Simulation summary

## hafnium monosulfide (space group I41md, no. 109), (110) surface plane, 13.1 Å film
r²SCAN results
surface energy σ: 1.71 J/m2

## U2Cu4As5 (space group I4/mmm), (101) surface, 7.8 Å film
GGA-PBEsol results
surface energy σ: 1.07 J/m2

## TaIr5 (space group Cmmm, no. 65), (010) surface plane, 17.4 Å film
r²SCAN+rVV10 results
remark: doubtful: it includes the strain energy of another functional's geometry
surface energy σ: 3.23 J/m2

## YScPd2 (space group Fm-3m, no. 225), (110) surface plane, 7.1 Å film
GGA-PBEsol results
surface energy σ: 1.20 J/m2